{"compound": "CuAu-ordered Ga₂SbAs", "space_group": "P-4m2", "system": "(100) surface plane", "method": "DFT (r2SCAN)", "γ_surf [J m⁻²]": 0.59}
{"compound": "Li2Nd3In4", "space_group": "C2/m", "system": "(110) surface", "method": "DFT (r2SCAN)", "γ_surf [J m⁻²]": 0.91}
{"compound": "orthorhombic trinickel boride", "space_group": "Pnma", "system": "(121) surface plane, spin-unpolarized", "method": "DFT (r2SCAN)", "γ_surf [J m⁻²]": 2.62}
{"compound": "tetragonal CdZn₄Se₅", "space_group": "I-4m2", "system": "(100) surface plane", "method": "r2SCAN+rVV10", "γ_surf [J m⁻²]": 0.53}
{"compound": "trigonal germanium ditelluride", "space_group": "P-3m1", "system": "(11-21) surface plane", "method": "r2SCAN+rVV10", "γ_surf [J m⁻²]": 0.38}
{"compound": "Ca2ZnGe3", "space_group": "P63/mmc", "system": "(10-13) surface", "method": "DFT (r2SCAN)", "γ_surf [J m⁻²]": 0.89}
{"compound": "orthorhombic ZrMnSi₂", "space_group": "Immm", "system": "(101) surface plane", "method": "DFT (r2SCAN)", "γ_surf [J m⁻²]": 1.96}
{"compound": "monoclinic KHS₃", "space_group": "P2₁", "system": "(10-1) surface plane", "method": "r2SCAN+rVV10", "γ_surf [J m⁻²]": 0.32}